Calculated properties

An As_{Be} center in ordered BeGeAs1.5P0.5 in C2 was studied in the study of a defect in HSE06 (with r²SCAN's lattice and size correction), where its defect's deepest level by HSE06, from the nearer band edge equals 0.39 eV.

A H_{i} center in AuCN (gold(I) cyanide) in P6mm was studied in the study of a defect in HSE06 (with r²SCAN+rVV10's lattice and size correction), where its defect's deepest level by HSE06, from the nearer band edge equals 0.25 eV, its interstitial hydrogen's donor level below the conduction-band bottom, by HSE06 equals 0.25 eV and its formation energy of interstitial H⁺ at the valence-band top, from H2 gas, by HSE06 equals 0.76 eV.